[WC] AuCsSe in Cmcm (remark: doubtful: it includes the strain energy of another functional's geometry): formation energy from the elements = -0.71 eV per atom
[PET-OMAD-S (machine-learned potential)] B5N3PAs in Imm2: Debye temperature derived from elastic moduli = 1080 K
[DFT (PBEsol)] GePt2SiTi2 in R3m: formation energy from the elements = -0.94 eV per atom
[LAK] TaNbN in P-3m1: average DOS within approximately ±0.2 eV of the Fermi level = 0.478 states/eV per atom
[r2SCAN meta-GGA] MnSc2O in R3m: net magnetization = 0.59 μ_B/atom
[HSE06 hybrid DFT] Al4SiC4 in P63mc, +2% uniaxial strain along [1-100]: cell length a = 3.315 Å, lattice constant c = 21.63 Å, density = 3.009 g/cm³, average nearest-neighbor distance = 1.936 Å, shortest center-to-vertex distance in the Al coordination polyhedron = 1.907 Å, largest Al–ligand distance in the first coordination shell = 2.190 Å [experiment: unstrained Al4SiC4 (hexagonal, P63mc): density = 3.03 g/cm³; unstrained Al4SiC4 (hexagonal, P63mc): a = 3.281, c = 21.67 Å (XRD)]
[DFT (PBEsol)] LiNbPtZn in F-43m: reciprocal of the direction-averaged inverse hole effective mass = 0.213 m_e
[PBEsol+D3(BJ)] ordered Sn0.5Si0.125Ge0.375 in Cm: average volume per atom = 27.8 Å³/atom
[TASK] GeHfO8Sn2 in Cmmm: reciprocal of the direction-averaged inverse hole effective mass = 1.691 m_e
[HSE12s] NiSc3 in Immm: average DOS within approximately ±0.4 eV of the Fermi level = 0.781 states/eV per atom
[RPA@r²SCAN] Al3N4Ti in Pm-3m: AlN–TiN mixing energy (Fm-3m endmembers as reference) = 168.7 meV per atom
[MACE-MPA-0 (machine-learned potential)] In8Ni3Pd in Pm-3m: formation energy from the elements = -0.20 eV per atom
[DFT-LDA] InPdRhY in F-43m: formation energy from the elements = -0.78 eV per atom
[r²SCAN+D3(BJ)] laitakarite (Bi4Se3), -3% uniaxial strain along [1-100] (remark: without LO-TO splitting): maximum zone-center phonon frequency (no LO-TO splitting) = 171 cm^-1
[HSE06 hybrid DFT] scandium oxysulfide in P-3m1 (remark: doubtful: it includes the strain energy of another functional's geometry): formation energy from the elements = -3.26 eV per atom [experiment: Sc2O2S (hexagonal, P63/mmc): formation enthalpy = -1828 kJ/mol (298 K)]
[r2SCAN meta-GGA] B3In2N5 in I-4m2, at 2 GPa: lowest zone-center optical phonon frequency (negative if imaginary) = 37.76 cm^-1